[DFT-PBEsol] Cu1 Ni4 Zr1 (F-43m, #216), platinum at the nickel position, 1 in every 16 substituted: density of states within about 0.4 eV of the Fermi energy = 0.707 states/eV per atom
[DFT-r2SCAN] Fe1 N2 Sr1 (P2_1/c, #14), (001) surface, 12.3 Å slab: work function = 2.5 eV
[DFT (LDA)] Ag1 Al4 Ga3 Sr2 (P-4m2, #115), cadmium at the silver position, 1 in every 4 substituted: density of states within about 0.4 eV of the Fermi energy = 0.269 states/eV per atom
[DFT-HSE06] Mo6 Nb1 W3 (P2_1/m, #11), (010) surface, 6.7 Å slab: theoretical band gap = 0.0 eV
[DFT-r2SCAN] PdNiCu2 (R-3m), (10-10) surface, 6.0 Å film (remark: doubtful): surface energy = 1.8 J m⁻²
[vdW-DF2] Fe4 Mo1 V5 (P4/mmm, #123), (110) surface, 4.1 Å slab (remark: doubtful): density of states within about 0.2 eV of the Fermi energy = 1.261 states/eV per atom, spin polarisation of the electronic states near the Fermi level = -11.76 %, largest on-site spin moment = 1.304 μ_B
[MACE-MPA-0 (machine-learned potential)] TaVW4 (P4/mmm), (110) surface, 6.7 Å film: surface energy = 3.1 J m⁻²
[HLE17] As1 Cu1 Se1 (Pnma, #62): density of states within about 0.4 eV of the Fermi energy = 0.086 states/eV per atom
[MACE-MPA-0 (machine-learned potential)] Hf1 N5 Ti2 V2 (I4/mmm, #139), (001) surface, 10.6 Å slab: surface energy = 1.0 J m⁻²
[EAM (force field)] Ag4 Al3 (Immm, #71), (100) surface, 4.6 Å slab: surface energy = 1.2 J m⁻²
[HSE12s] Ca5MnP4 (Cm), (010) surface, 6.1 Å film (remark: not the ground state): magnetization M = 0.4 μB per atom
[DFT (LDA)] Au4 Rh1 Sc5 (P4/mmm, #123), (110) surface, 4.7 Å slab (remark: doubtful: it includes the strain energy of another functional's geometry): surface energy = 1.5 J m⁻²
[DFT-r2SCAN] Na2 Se4 Si1 Zn1 (I-4, #82), (100) surface, 10.0 Å slab: theoretical lowest direct band-gap energy E_dir = 2.790 eV
[r2SCAN+D3(BJ)] In2AlGa3Se6 (Cm): volume = 26 Å³/atom
[r2SCAN+D3(BJ)] Bi1 Ga1 O6 Te1 (P312, #149), zinc at the gallium position, 1 in every 6 substituted: substitution energy = 2.8 eV
[DFT-HSE06] Ba1 Sn2 Te3 (P-3m1, #164): theoretical lowest direct band-gap energy E_dir = 1.071 eV, orientationally averaged effective hole mass (harmonic average) = 0.181 m0
[MEAM (force field)] Fe3Al (P63/mmc), (10-10) surface, 8.8 Å film: surface energy = 1.9 J m⁻²
[DFT (LDA)] FeCo2Ga (Fm-3m): density of states within about 0.4 eV of the Fermi energy = 0.658 states/eV per atom, spin polarisation of the electronic states near the Fermi level = -30.39 %, largest on-site spin moment = 2.633 μ_B
[DFT-HSE06] Ag1 Ga1 Sc1 (P31m, #157), platinum at the silver position (next to 3 Ga and 6 Sc), 1 in every 9 substituted: substitution energy = -2.8 eV
[HISS] Ba1 Bi2 In3 (C2/m, #12): theoretical band gap = 0.0 eV
[DFT-HSE06] Pt2 S7 Sn2 Te1 (Cm, #8), neutral sulfur-site vacancy (site 3 of 5), 24-atom supercell, referenced to the pure elements (remark: doubtful: it includes the strain energy of another functional's geometry): ΔE_f = 1.7 eV
[MS0] Cd1 S6 Se2 Zn7 (P1, #1), tellurium at the selenium position (next to 4 Zn), 1 in every 4 substituted (remark: doubtful: it includes the strain energy of another functional's geometry): substitution energy = 0.8 eV
[PET-OMAD-S (machine-learned potential)] S3 Se1 Si1 Sn2 (Cm, #8): B_0 = 22 GPa
[MS0] As1 Ba3 Na3 Sb2 (P-62m, #189): conduction-band effective mass = 0.29 m0